The point defect Pb(Hf) in monoclinic hafnium dioxide (ground-state structure at each charge state q) was studied in HSE06 (remark: not checked against measurements), where its ΔEf (q = 0) at a hydrostatic volume change ΔV/V0 = -1.5% equals 78 meV, its ΔEf (q = 0) at a hydrostatic volume change ΔV/V0 = +1.5% equals -86 meV, its formation energy at -2% (001) biaxial strain relative to the unstrained crystal, q = 0 equals 102 meV, its formation energy at +2% (001) biaxial strain relative to the unstrained crystal, q = 0 equals -126 meV, its ΔEf (q = 0) at -1% strain under uniaxial stress along [100] equals 18 meV and its ΔEf (q = 0) at +1% strain under uniaxial stress along [100] equals -22 meV.

Within HSE06, the point defect Fe(Si) in 3C-carborundum (ground-state structure at each charge state q) (remark: the spin is unsure; not checked against measurements) is found to have a variation in defect formation energy with Fermi level at the top of the valence band, charge state +1, isotropic volume change of -1.5% of 5 meV, a variation in defect formation energy with Fermi level at the top of the valence band, charge state +1, isotropic volume change of +1.5% of -7 meV, an E_f(ε) − E_f(0) for charge state q = +1 with EF at the VBM, biaxial strain ε = -2% in the (001) plane, most favorable orientation of 36 meV, an E_f(ε) − E_f(0) for charge state q = +1 with EF at the VBM, biaxial strain ε = +2% in the (001) plane, most favorable orientation of 98 meV, a formation enthalpy change of the defect in charge state +1 with uniaxial loading along [110] to -1% strain, preferred orientation, Fermi energy at the valence-band edge of 58 meV and a formation enthalpy change of the defect in charge state +1 with uniaxial loading along [110] to +1% strain, preferred orientation, Fermi energy at the valence-band edge of 29 meV.

Si on Al's site in alpha-Al2O3 (R-3c) (in its lowest form at each charge) was studied in HSE06 (remark: not checked against measurements), where its variation in defect formation energy with Fermi level at the top of the valence band, charge state -1, isotropic volume change of -1.5% equals 222 meV, its variation in defect formation energy with Fermi level at the top of the valence band, charge state -1, isotropic volume change of +1.5% equals -225 meV, its ΔE_form (-2% biaxial strain, (001) plane, q = -1, EF at VBM) equals 499 meV, its ΔE_form (+2% biaxial strain, (001) plane, q = -1, EF at VBM) equals -760 meV, its change in defect formation energy at -1% strain under uniaxial stress along [100], charge state -1, Fermi level at the VBM equals 88 meV and its change in defect formation energy at +1% strain under uniaxial stress along [100], charge state -1, Fermi level at the VBM equals -132 meV.

Within HSE06, the point defect Ge(i) in elemental silicon (Si) (ground-state structure at each charge state q) is found to have a variation in defect formation energy with Fermi level at the top of the valence band, charge state +2, isotropic volume change of -1.5% of 154 meV, a variation in defect formation energy with Fermi level at the top of the valence band, charge state +2, isotropic volume change of +1.5% of -149 meV, an E_f(ε) − E_f(0) for charge state q = +2 with EF at the VBM, biaxial strain ε = -2% in the (001) plane, most favorable orientation of 443 meV, an E_f(ε) − E_f(0) for charge state q = +2 with EF at the VBM, biaxial strain ε = +2% in the (001) plane, most favorable orientation of 81 meV, a formation enthalpy change of the defect in charge state +2 with uniaxial loading along [110] to -1% strain, preferred orientation, Fermi energy at the valence-band edge of 206 meV and a formation enthalpy change of the defect in charge state +2 with uniaxial loading along [110] to +1% strain, preferred orientation, Fermi energy at the valence-band edge of 18 meV.

Within HSE06, the point defect Ta(Al) in aluminium nitride (AlN) (ground-state structure at each charge state q) (remark: not checked against measurements) is found to have a ΔEf (q = 0) at a hydrostatic volume change ΔV/V0 = -1.5% of 142 meV, a ΔEf (q = 0) at a hydrostatic volume change ΔV/V0 = +1.5% of -137 meV, a formation energy at -2% (001) biaxial strain relative to the unstrained crystal, q = 0 of 474 meV, a formation energy at +2% (001) biaxial strain relative to the unstrained crystal, q = 0 of -447 meV, a change in defect formation energy at -1% strain under uniaxial stress along [100] for charge state 0, most favorable orientation of 81 meV and a change in defect formation energy at +1% strain under uniaxial stress along [100] for charge state 0, most favorable orientation of -84 meV.